Calculated properties

crystal & symmetry & system & experiment & functional & remark & electron affinity [eV] \\
\hline
(1 0 1) Ba2 O3 Sr1 surface & Immm & top layer BaO, then SrO, from the bulk band edges & - & DFT-HSE06 & - & 0.23 \\
(1 0 3) C9H7BrCuN3O2 surface & P-1 & top layer 2 H (out of C3H2), then O (out of O2NH), C2NHBr (out of C3N2HBr), half a layer of C, CN (out of C3N2HBr), ONH (out of O2NH), 3 C (out of C3H2) and CuH, from the bulk band edges & - & DFT-HSE06 & - & 3.44 \\
(10-10) wurtzite gallium antimonide surface & P63mc & top layer GaSb, then GaSb, from the bulk band edges & GaSb (F-43m): electron affinity = 4.08 eV & r2SCAN+rVV10 & - & 4.11 \\
Ba2MgB2S6 & C2/m & (100) surface, ending in S over Ba, from the bulk band edges & - & DFT-HSE06 & - & 2.35 \\
PtIn6Ga2O8 & Fm-3m & (111) surface, ending in 3 O over In3Ga, from the bulk band edges & - & DFT-HSE06 & - & 4.14 \\
(1 0 0) Cl2 O7 Pr2 Ta2 surface & C2/m & top layer Cl (out of OCl), then Pr, O (out of OCl) and O, from the bulk band edges & - & DFT-HSE06 & 4f levels left out & 4.16 \\
(10-10) hexagonal lanthanum hydroxide surface & - & top layer O, then 2 H, from the bulk band edges & - & DFT-r2SCAN & - & 1.45 \\
CuBe2GaSe4 & I-42m & (110) surface, ending in CuGaSe2 over Be2Se2, from the bulk band edges & - & DFT-HSE06 & - & 2.98 \\
(1 0 3) Cl2 Cu3 O4 Sr2 surface & I4/mmm & top layer Cu, then O2Cl, from the bulk band edges & - & DFT-r2SCAN & - & 3.57 \\
CuZn2IrO6 & P21/c & (10-2) surface, ending in half a plane of Cu over O, from the bulk band edges & - & DFT-HSE06 & - & 5.39 \\
barium hexahydroxocuprate(II) & P21/c & (0 0 1) surface plane, top layer half a layer of H, then O, from the bulk band edges & - & DFT-HSE06 & - & 0.93 \\
(01-13) antimony telluride surface & P-3m1 & top layer Te, then Sb, from the bulk band edges & - & DFT-HSE06 & - & 4.13 \\
(0 1 0) Ga2 Ge1 O4 surface & Ama2 & top layer 2 Ga, then 3 O, from the bulk band edges & - & DFT-HSE06 & - & 2.19 \\
(1 0 1) bismuth disulfide surface & P21 & top layer S, then Bi, from the bulk band edges & - & DFT-HSE06 & - & 4.11 \\
(1 1 0) manganese gallium selenide surface & P-42m & top layer half a layer of MnSe2, then Se, from the bulk band edges & - & r2SCAN+rVV10 & - & 4.95 \\
SrCaAuBi & F-43m & (331) surface, ending in half a plane of Au over Sr, from the bulk band edges & - & r2SCAN+rVV10 & - & 2.60 \\
(0 1 0) alpha-copper niobate surface & - & top layer half a layer of Cu, then O, O, Nb, O, O, Nb, O, O, Cu and O, from the bulk band edges & - & DFT-HSE06 & - & 3.97 \\
Ba(NO3)Cl & Pnma & (100) surface, ending in Ba over O, from the bulk band edges & - & DFT-r2SCAN & - & 3.97 \\
BaCa2(CO3)2F2 & Cmcm & (110) surface, ending in half a plane of Ba over 2 O, from the bulk band edges & - & DFT-r2SCAN & - & -0.02 \\
C16H12N2O5Pb & C2/c & (010) surface, ending in 2 O over 2 H, from the bulk band edges & - & DFT-HSE06 & - & 3.18 \\
Mn3O2(BO3) & Pbam & (001) surface, ending in Mn3O4 over Mn3O6B2, from the bulk band edges & - & r2SCAN+U & - & 4.11 \\
(2 0 1) Ag3 S2 Se2 V1 surface & Cmm2 & top layer 3 Ag, then Se, from the bulk band edges & - & r2SCAN+rVV10 & - & 5.18 \\
(1 1 0) zinc-blende beryllium selenide surface & - & top layer BeSe, then BeSe, from the bulk band edges & - & DFT-r2SCAN & - & 3.06 \\
(11-20) Br9 Cs3 Y2 surface & R-3c & top layer 2 Br, then 2 Cs, from the bulk band edges & - & r2SCAN+rVV10 & - & 1.94 \\